crystal & space group & system & functional & remark & surface energy [J/m2] \\
\hline
rhombohedral ordered In$_{0.2}$Ga$_{0.4}$Al$_{0.4}$As & R3m & (11-20) facet, 8.1 Å film & LDA & doubtful: it includes the strain energy of another functional's geometry & 0.8 \\
trigonal Ga$_3$PAsSb & P3m1 & (11-20) facet, 6.1 Å film & PBE & doubtful: it includes the strain energy of another functional's geometry & 0.5 \\
TiVO4 & Cmmm & (100) surface, 12.9 Å film & MACE-MPA-0 (machine-learned potential) & - & 0.2 \\
monoclinic TiPdSi$_2$ & P2$_1$/m & (010) facet, 7.0 Å film & LDA & doubtful: it includes the strain energy of another functional's geometry & 1.7 \\
cubic CsO$_4$Cl & - & (110) facet, 8.6 Å film & PBE+D3(BJ) & doubtful: the cell's symmetry or starting geometry may have kept it from a lower structure & 0.2 \\
orthorhombic ordered TiSn$_{0.5}$Ge$_{0.5}$O$_4$ & Immm & (001) facet, 9.8 Å film & SevenNet-l3i5+D3(BJ) (machine-learned potential) & - & 0.9 \\
rhombohedral B$_2$NP & R3m & (11-20) facet, 8.7 Å film & PET-OMAD-S (machine-learned potential) & - & 0.7 \\
tetragonal PtNiGeSi & P4mm & (110) facet, 9.5 Å film & PET-OMat-S (machine-learned potential) & - & 0.7 \\
zinc-blende InSb & F-43m & (110) surface, 13.7 Å film & r2SCAN & - & 0.4 \\
ZrGeTe4 & Cmc21 & (110) surface, 7.7 Å film & r2SCAN & - & 0.6 \\
rhombohedral Mo$_2$As$_2$O & R-3m & (0001) facet, 6.3 Å film & r2SCAN & doubtful: it includes the strain energy of another functional's geometry & 0.7 \\
rhombohedral PbSiC$_2$ & R3m & (11-20) facet, 8.5 Å film & PBEsol+D3(BJ) & doubtful: it includes the strain energy of another functional's geometry & 1.8 \\